DFT results

formula  case  method  remark  result
polar o-phase (Pca21) HfO2 (111) film with 5 layers of metal ions and vacuum on both sides  bulk P along [001], 1 surface oxygen per face per 45 Å² cell replaced, each by 2 fluorine atoms  r2SCAN+rVV10  not checked against measurements; the k-mesh can miss a band edge  E_vac − E_CBM(bulk) at the positive polar face 1.83 eV; electron affinity E_vac − E_C (bulk E_C, surface with negative bound polarization charge) 4.17 eV
a free-standing (100) film of 4 cation layers cut from non-polar orthorhombic (Pbcn) Hf0.5Zr0.5O2  indexed on a 4.9 × 5.7 × 5.2 Å cell, Hf and Zr in alternate planes, bare  r2SCAN+rVV10  not checked against measurements; the k-mesh can miss a band edge  χ (bulk CBM, two-surface average) 2.78 eV